r2SCAN meta-GGA run on BaCu3S3 (R-3), neutral sulfur on the copper site, 28-atom cell finished: electronic density of states near the Fermi level (within about 0.4 eV) = 0.612 states/eV per atom
r²SCAN+SOC run on LaIr2GeSi(100) surface (I4mm), 4.1 Å film finished: electronic density of states near the Fermi level (within about 0.2 eV) = 0.519 states/eV per atom
r2SCAN meta-GGA run on beta-PdCu, ruthenium incorporated on the copper sublattice, 1 in 16 finished: unit-cell parameter a = 2.990 Å, average distance from the dopant site to its 8 nearest neighbors = 2.624 Å, atomic volume change ΔΩ/Ω0 = 1.036 %
HSE06 hybrid DFT run on distrontium silicate (Fddd) finished: unit-cell parameter a = 6.410 Å, lattice parameter b = 10.22 Å, c = 12.93 Å, density = 4.192 g cm⁻³, mean NN distance = 1.881 Å, minimum distance between any two atoms = 1.643 Å [experiment: Sr2SiO4 (orthorhombic, Pnma): density 4.506 g/cm³]
vdW-DF-C09 run on Sc3In2AlN6 (Pmm2) finished: calculated largest eigenvalue gap in the neighborhood of the Fermi level = 1.204 eV, calculated electronic gap between occupied and empty levels = 1.204 eV
HSE06 hybrid DFT run on Pd8SbSe2 (C2/m) (remark: doubtful: it includes the strain energy of another functional's geometry) finished: E_f = -0.41 eV atom⁻¹
HSE06 hybrid DFT run on Sc4GeS2 (P2_1/m), neutral scandium on the germanium site, 28-atom cell finished: electronic density of states near the Fermi level (within about 0.4 eV) = 0.447 states/eV per atom
r2SCAN meta-GGA run on TaIr2RuSi2 (I4mm) (remark: doubtful: the average over energy may be far from the value at the Fermi level itself, and can even change the other way) finished: electronic density of states near the Fermi level (within about 0.4 eV) = 0.252 states/eV per atom